DFT results

According to r²SCAN, an ordered alloy formed by replacing 1 out of every 16 Mo atoms with Ti in molybdenum (Im-3m) (neutral Mo<sub>15</sub>Ti supercell, space group Pm-3m, uniaxial tension along [100], transverse stresses relaxed) (remark: not checked against measurements; earlier instabilities weren't tested; too small to tell from the k-mesh's error) has a change in the ideal tensile strength from the pure host's of -0.4 %.